DFT results

Q: What does DD-RSH-CAM give for S incorporated on the C sublattice (S_C) in B₄C in Cm (substitutional site 2a, coordination number 6 with B ligands, mean bond length at the site 1.74 Å)?
A: The distance from the S atom to its nearest neighbour, B (charge +2) is 1.84 Å, the displacement of the S atom from the lattice site (charge +2) is 0.09 Å, the distance from the S atom to its nearest neighbour, B (charge 0) is 1.79 Å, the displacement of the S atom from the lattice site (charge 0) is 0.63 Å, the distance from the S atom to its nearest neighbour, B (charge -1) is 1.78 Å and the displacement of the S atom from the lattice site (charge -1) is 0.75 Å.